TaNO (I41md), +1.5% biaxial strain in the (001) plane / DFT-PBEsol (remark: doubtful: two programs disagree under PBEsol) / birefringence (n<sub>e</sub> − n<sub>o</sub>): -0.140
hexagonal GaBNAs (P-6m2), under biaxial strain of -3% in the (0001) plane / PET-OMAD-S+D3(BJ) (machine-learned potential) (remark: doubtful: it relaxed to a cell whose proportions differ from the given one's by over 8%) / volume: 14.3 A^3/atom